## CsLi2BiBr6 [R-3], (10-10)-plane biaxial strain: +0.5%
r²SCAN results
lowest optical phonon at the zone centre (negative if imaginary): 29.88 cm⁻¹
mean electronic relative permittivity: 3.014
long-wavelength refractive index (mean over directions): 1.736

## HgZn4SSe4 [R3m], +1% biaxial strain in the (10-10) plane
HSE results
lowest optical phonon at the zone centre (negative if imaginary): 26.41 cm⁻¹